{"formula": "AcRuH3", "sg": "#221", "xc": "anisotropic Eliashberg theory in PBEsol", "superconducting temperature by anisotropic Eliashberg theory [K]": 3.1}
{"formula": "Ca2CuH6", "sg": "#139", "xc": "anisotropic Eliashberg theory in PBEsol", "superconducting temperature by anisotropic Eliashberg theory [K]": 5.7}
{"formula": "NbCd3", "sg": "Pm-3m", "xc": "anisotropic Eliashberg theory in PBEsol", "superconducting temperature by anisotropic Eliashberg theory [K]": 0.0}
{"formula": "Mg2Cu3Zn", "sg": "#166", "xc": "anisotropic Eliashberg theory in PBEsol", "superconducting temperature by anisotropic Eliashberg theory [K]": 0.0}